Simulation summary

1. MnScInS4 (manganese scandium indium sulfide) (Imma, #74): r2SCAN meta-GGA F_vib(50 K) 36 meV/atom, F_vib(100 K) 33 meV/atom, F_vib(200 K) 17 meV/atom, F_vib(298 K) -10 meV/atom, F_vib(600 K) -134 meV/atom, F_vib(1000 K) -357 meV/atom